Computed values

With DFT (r2SCAN), we obtain for intermetallic Li₂Pt₃ (P6₃/mmc) a bulk modulus B of 146 GPa.

With r2SCAN+rVV10, we obtain for hafnium molybdate (HfMo₂O₈) (R3̄) a bulk modulus B of 10 GPa.

With DFT (r2SCAN), we obtain for YPdGa2 (Cmcm) a bulk modulus B of 107 GPa.

With r2SCAN+U, we obtain for magnesium nickel oxide (Mg₁₆Ni₂₁O₄₀) (C2/m) a bulk modulus B of 180 GPa.

Calculations on BiSnTe (P-3m1) with DFT (r2SCAN) yield a bulk modulus B of 42 GPa.

Calculations on ScW2C3 (P63/mmc) with DFT (r2SCAN) yield a bulk modulus B of 305 GPa.

Calculations on calcium mercury germanide (Ca₂HgGe) (Fm3̄m) with DFT (r2SCAN) yield a bulk modulus B of 45 GPa.

Calculations on barium niobium oxide (BaNbO₃) (P6₃/mmc) with DFT (r2SCAN) yield a bulk modulus B of 156 GPa.